r²SCAN+rVV10 run on CaGeTe2 [P4/mmm] finished: nearest-neighbour bond length d(Ca–Te) = 3.08 Å, nearest-neighbour bond length d(Ge–Te) = 3.08 Å